DFT (LDA) gives the (001) surface plane of tetragonal Ba2MoO4 (#139) (t_film = 20.2 Å) a calculated electronic band gap of 0.00 eV. DFT (r2SCAN) predicts that TiMoCu (P4/nmm) has a length of lattice vector a of 3.136 Å and a c of 8.834 Å. r2SCAN+SOC predicts that the (100) surface of V5Au (Cmmm) (8.7 Å film) has a mean density of states in a window of roughly ±0.2 eV centred on E_F of 1.171 states/eV per atom. DFT (PBEsol) gives Y substituting for Sc in MgScNO (P4/mmm) (1 in 8) a substitution energy of 0.99 eV. r2SCAN-L predicts that cubic Zr2AgS4 (#227) has a mean density of states in a window of roughly ±0.4 eV centred on E_F of 0.423 states/eV per atom. MS1 predicts that the neutral point defect Zn_i in monoclinic Cd5ZnS2Te4 (#6) (24-site supercell, all Δμ = 0 relative to the elemental phases) (remark: doubtful: it includes the strain energy of another functional's geometry) has a formation enthalpy of 2.04 eV. TASK gives the neutral point defect Ca_i in tetragonal SrCaO2 (#123) (supercell size: 32 atoms) a calculated width of the largest electronic gap close to E_F of 3.829 eV and a calculated HOMO-LUMO gap of 0.000 eV. DFT (r2SCAN) gives Ge substituting for Sb (site 2 of 3) in La2MnPd3Sb4 (C222) (1 in 12) (remark: not the ground state) a mean density of states in a window of roughly ±0.4 eV centred on E_F of 0.378 states/eV per atom, a spin polarisation in the vicinity of the Fermi level of -6.06 %, a total magnetization of the cell of 13.03 Bohr magnetons and a largest local spin magnetic moment μ_spin of 4.185 Bohr magnetons. HSE06+D3(BJ) gives Bi3SbS3Te3 (Cm) a calculated width of the largest electronic gap close to E_F of 0.821 eV and a calculated HOMO-LUMO gap of 0.821 eV. OFR2 predicts that the neutral point defect Zn_Rh in cubic RhZn7 (#225) (in the zinc-rich limit, using a cell of 32 atoms) (remark: doubtful: it includes the strain energy of another functional's geometry) has a formation enthalpy of 0.25 eV. mBEEF gives the neutral point defect V_Nb (next to 5 Nb and 3 Ta) in monoclinic Ta2Nb5 (#12) (supercell size: 28 atoms) a mean density of states in a window of roughly ±0.4 eV centred on E_F of 1.261 states/eV per atom. hybrid DFT (HSE06) gives monoclinic SrCaPb2Te4 (#10) a calculated width of the largest electronic gap close to E_F of 2.059 eV and a calculated HOMO-LUMO gap of 2.059 eV.